Computed values

MACE-MPA-0 (machine-learned potential) predicts that rhombohedral LaCuO3 ((0001) plane strained biaxially by +0.5%) has an energy relative to the unstrained structure of 0.471 meV atom⁻¹ and a mean biaxial stress (tension positive) of 1.277 GPa.

PBEsol+DMFT predicts that CoPt2Ni8 (C2/m, No. 12) has a largest paramagnetic-state d-shell local moment at long times of 1.467 μB, a maximum equal-time d-shell moment of 1.826 μB and a mass enhancement factor of 2.574.

AK13 predicts that Ba2CuSi2O7 (P-42_1m, No. 113) (under 4 GPa pressure) has a net magnetization of 0.1 Bohr magnetons per atom.

rVV10 predicts that C3H12BN (R3m, No. 160) (under 3 GPa pressure) has a conduction-band effective mass of 1.44 mₑ.

HSE06 hybrid DFT predicts that Ca6HfS8 (Fm-3m, No. 225) (under uniaxial strain of +1.5% in the [111] direction) has a V/N of 24 Å^3/atom.

mBEEF gives TlSbTe2 (R-3m, No. 166) (under 1.5 GPa pressure) (remark: doubtful: the gap is so narrow that the bands may be crossed or inverted) a computed E_gap of 0.0 eV.

HSE06 hybrid DFT predicts that LaYO3 (P2/c, No. 13) has a conduction-band effective mass of 1.51 mₑ.

HSE06 hybrid DFT predicts that TaCoNiGa (F-43m, No. 216) (same cell size and shape as TaCoNiAl) has an elastic tensor component C44 of 139.5 GPa, a largest single-site spin moment (m_max) of 1.756 μB, a ν_H of 0.387, a v_L (polycrystal) of 5.006 km s⁻¹, a polycrystalline transverse sound velocity of 2.148 km s⁻¹ and a Debye temperature from elastic wave velocities of 308.6 K.

r2SCAN meta-GGA gives La3Pd4Cu4 (Immm, No. 71) (under uniaxial strain of +1.5% in the [100] direction) a V/N of 20 Å^3/atom.

MACE-MPA-0 (machine-learned potential) gives MoPt3 (Pmmn, No. 59) a G_Hill of 110.0 GPa, a VRH Young's modulus of 291.7 GPa, a ν_H of 0.326, a v_L (polycrystal) of 4.805 km s⁻¹, a polycrystalline transverse sound velocity of 2.442 km s⁻¹ and a Debye temperature from elastic wave velocities of 328.0 K.

r2SCAN meta-GGA predicts that BaRu2SbP (I4mm, No. 107) (same cell size and shape as BaRu2AsP) has a bulk modulus K of 108 GPa.

vdW-DF-C09 gives ScPd2Ga4 (R-3m, No. 166) (under uniaxial strain of -2% in the [11-20] direction) a N(E) within ~0.2 eV of E_F of 0.370 states/eV per atom.